Computed values

GaAlAs2 (R3m), neutral Al vacancy (site 1 of 2), 32-atom cell, from the pure elements | r2SCAN+D3(BJ) (remark: doubtful: it includes the strain energy of another functional's geometry) | E_form: 4.53 eV
W2MoGe2Si4 (Cm), neutral Mo on the Ge site (next to 3 Ge, 3 Mo, 2 Si and 2 W), 27-atom cell | PBE | electronic density of states near the Fermi level (within about 0.4 eV): 0.303 states/eV per atom
Si5C3Ge2 (R3m), B at the C position (site 3 of 3), 8.33% B | PBEsol | electronic density of states near the Fermi level (within about 0.4 eV): 0.198 states/eV per atom
ZrVSi(100) surface (P4/nmm), 9.2 Å film | LDA | electron work function: 4.13 eV
LiAlO2 (P41212), (001) surface, 7.8 Å film | revTPSS (remark: doubtful: it includes the strain energy of another functional's geometry) | specific surface energy: 1.68 J/m2
SrCaPBr(110) surface (P4/mmm), 12.3 Å film | r2SCAN | valence band maximum below the vacuum level: 3.39 eV
Ag(001) surface (Fm-3m), 8.3 Å film | LDA | electronic density of states near the Fermi level (within about 0.2 eV): 0.283 states/eV per atom
SiC (Cmc2_1), N at the C position (site 1 of 2), under -1% of biaxial strain in the (10-10) plane, 6.25% N | PBE+D3 | calculated width of the largest electronic gap close to EF: 1.848 eV | calculated HOMO-LUMO gap: 0.000 eV; vs expt.: undoped SiC (6H, P63mc): band gap 2.9 eV (300 K, indirect)